DFT results

Within r²SCAN+rVV10, a freestanding (111)-oriented cubic Fm-3m HfO2 thin film with a thickness of 5 cation layers (surface loading of 2 H2O for every 44 Å² of each face) (remark: not checked against measurements; the film left that phase as it relaxed, and what it became depends on the search) is found to have an effective coordination number in cation layer 1 (counted from the surface, mean of both faces) of 5.9, an effective coordination number in cation layer 2 (counted from the surface, mean of both faces) of 6.1 and an effective coordination number in cation layer 3 (counted from the surface, mean of both faces) of 6.2.

Within r²SCAN+rVV10, a free-standing (111) slab of polar orthorhombic (Pca21) ZrO2 with 5 cation layers (polar axis c, in-plane lattice relaxed, with areas as cut, with 1 × (OH⁻ added on the positive face and H⁺ added on the negative face) per 46 Å² cell) (remark: not checked against measurements) is found to have an effective coordination number in cation layer 1 (counted from the polarization's positive face) of 6.1, an effective coordination number in cation layer 2 (counted from the polarization's positive face) of 6.7, an effective coordination number in cation layer 3 (counted from the polarization's positive face) of 6.8, an effective coordination number in cation layer 4 (counted from the polarization's positive face) of 6.7 and an effective coordination number in cation layer 5 (counted from the polarization's positive face) of 5.9.